With HSE06 on r2SCAN geometries, we obtain for P63mc ZnO containing 2.6×10²¹ cm⁻³ of Ti_Zn substitutional defects (6.25% of Zn sites) (q = 0 dopants in a periodic supercell, undoped-host r2SCAN lattice parameters, site symmetry C_s, scalar-relativistic) (remark: not checked against measurements) a calculated undoped host band gap of 2.514 eV.